Simulation summary

When ZnSnF<sub>6</sub> (R-3, no. 148) is calculated with r2SCAN+rVV10, the enthalpy of formation is -2.73 eV/atom.
When CH3|Ge1Si1Ge1|H at −2% strain with 9×10¹² electrons per cm² is calculated with LDA (rigid bands), the electric-field-induced change in E<sub>g</sub> is 0 meV and the capacitance-equivalent oxide thickness is 1.68 nm.
When SiO2: α-quartz with 2 C, 1 O and 2 H added, structure aa57a2 is calculated with PBEsol, the energy change from the start is -8.03 eV.
We ran r2SCAN+rVV10 on Fe5S12 (C2/m) and found that its enthalpy of formation is -0.43 eV/atom.
When GaAl (P3m1, no. 156) is calculated with r²SCAN, the density is 4.79 g/cm³, the crystal binding energy relative to isolated atoms is 3.12 eV/atom and the DOS(E<sub>F</sub>) is 0.376 per eV per atom.
When threefold F in HfO2, 4.6 nm on 1.6 nm of SiO2 with a dipole of +0.2 V is calculated with HSE06 trap levels in a Markov noise model with charge-sheet steps, the log₁₀ of the random telegraph signal (RTS) noise in µV is 2.55.
We ran r2SCAN+rVV10 on a neutral vacancy on the Cd sublattice in CdBeAl<sub>2</sub>Se<sub>5</sub> (P1, no. 1) and found that its vacancy-induced Δμ<sub>tot</sub> is 0.00 Bohr magnetons.
When Rh<sub>4</sub>Al<sub>3</sub>Ge (Im-3m, no. 229) is calculated with r²SCAN, the enthalpy of formation is -0.91 eV/atom.
We ran HSE06 on K3LuI6 (R-3) and found that its theoretical bandgap is 4.77 eV.
We ran PBE on the (10-11) surface of HgInAsSe (R3m, no. 160) and found that its surface formation energy is 0.37 J m⁻².
When full-Heusler Ru<sub>2</sub>TiGe is calculated with r²SCAN, the density is 9.73 g/cm³, the E<sub>hull</sub> (compound itself excluded from the hull) is -209 meV/atom and the crystal binding energy relative to isolated atoms is 6.04 eV/atom.
We ran r2SCAN on Al-doped 3C-SiC (10^19.2 cm⁻³) grown at 1600 °C with an anion share of 1 and found that its log10 of the p-type carrier density in 1/cm³ is 19.08, its acceptor level measured from the valence-band edge is 0.0839 eV and its supersaturation Δμ is -0.557 eV.
We ran r2SCAN+rVV10 on the (011) surface of beta-TaON and found that its surface formation energy is 2.12 J m⁻².
When the (01-18) surface of RbNaLi<sub>4</sub>Sb<sub>2</sub> (R-3m, no. 166) is calculated with HSE06, with the vacuum from r2SCAN+rVV10, the ionisation energy calculated with HSE06 is 3.17 eV and the HSE06 electron affinity is 1.96 eV.
When AsI<sub>3</sub> (R-3, no. 148) is calculated with HSE06+D3, the theoretical E<sub>g</sub>^dir is 2.85 eV, the density is 5.30 g/cm³ and the E<sub>hull</sub> (compound itself excluded from the hull) is -75 meV/atom. In the lab, AsI3 (R-3) shows a density of 4.702 g/cm³ (D0_5, trigonal).
When Al<sub>2</sub>CO (P-4m2, no. 115) is calculated with HSE06+D3, the mean atomic volume is 10.8 Å³ per atom.
We ran G0W0 from r2SCAN on SrMg2N2 (P-3m1) (start: r²SCAN) and found that its lowest direct E<sub>g</sub>^QP (G0W0 from r2SCAN) is 3.35 eV and its lowest direct bandgap relative to the fundamental bandgap (one-shot GW from r2SCAN) is 0.00 eV.
We ran r²SCAN on the (10-14) surface of ZnSc<sub>2</sub>Al<sub>2</sub>O<sub>7</sub> (R3m, no. 160) and found that its surface formation energy is 1.44 J m⁻².
When SnSe:Na (N_Na = 10^18.1 cm⁻³, T<sub>growth</sub> = 200 °C, anion share = 1) is calculated with HSE (33% exact exchange) defect energies in mass action (remark: in holes, at the solubility limit), the log10 doping limit (cm⁻³) is 18.07.
When an interstitial H atom in Ba<sub>2</sub>YInSe<sub>5</sub> (Cmc2<sub>1</sub>, no. 36) is calculated with the study of a defect (r2SCAN+rVV10, against HSE06's band edges), the defect formation energy E<sub>f</sub> (E<sub>F</sub> at midgap, most favorable chemical potentials) is 1.22 eV and the E<sub>f</sub>(H_i⁺, E<sub>F</sub> = E<sub>VBM</sub>) is 0.20 eV.
We ran r2SCAN+rVV10 on K<sub>2</sub>LiP (P6<sub>3</sub>/mmc, no. 194) and found that its density is 1.80 g/cm³, its E<sub>hull</sub> (compound itself excluded from the hull) is 46 meV/atom and its crystal binding energy relative to isolated atoms is 2.22 eV/atom.
We ran r2SCAN+rVV10 on the (0001) surface of HgPd<sub>3</sub>Te<sub>2</sub> (P-3m1, no. 164) and found that its surface formation energy is 0.37 J m⁻².
When the (20-21) surface of ScNi<sub>3</sub>Os<sub>3</sub>P<sub>4</sub> (P-6, no. 174) is calculated with PET-MAD, the CO dissociation TS energy from a machine-learning potential on structures it optimized is -0.15 eV, the adsorption energy of intact CO from a machine-learned potential, with geometries optimized by the same potential is -2.94 eV and the co-adsorption energy of neighbouring CO fragments from a machine-learning interatomic potential at its own optimised geometries is -1.89 eV.
We ran r²SCAN on NaHgF<sub>3</sub> (R3c, no. 161) and found that its magnetic moment is 0.00 μ_B/atom.